First-principles data

r²SCAN + a Boltzmann-Landauer line model gives a polycrystalline CsCl-type RhAl interconnect line with no liner (2:1 depth:width trench, 295 K, diffuse surface scattering, grain length = wire width) (remark: not checked against measurements; some of the line model's inputs missed their lab checks; the grain boundaries' resistance may not be converged) a total resistivity (8 nm wide trench) of 73.2 μΩ cm, a total resistivity (10 nm wide trench) of 59.7 μΩ cm, a total resistivity (15 nm wide trench) of 41.4 μΩ cm, a total resistivity (20 nm wide trench) of 32.2 μΩ cm and a total resistivity (50 nm wide trench) of 15.5 μΩ cm.